DFT results

Sc2GeTe (R3m); DFT (PBEsol); elastic stiffness constant C13: 57.39 GPa; elastic stiffness constant C33: 110.7 GPa; elastic stiffness constant C44: 48.64 GPa; ν (Hill average): 0.293; polycrystalline P-wave velocity: 4.749 km s⁻¹; isotropic aggregate V_S: 2.571 km s⁻¹
francium rhodium fluoride (FrRhF6) (R-3); DFT (PBEsol); elastic stiffness constant C13: 3.50 GPa; elastic stiffness constant C33: 27.00 GPa; elastic stiffness constant C44: 2.29 GPa; largest local magnetic moment (spin contribution): 1.031 μ_B; ν (Hill average): 0.281; polycrystalline P-wave velocity: 1.750 km s⁻¹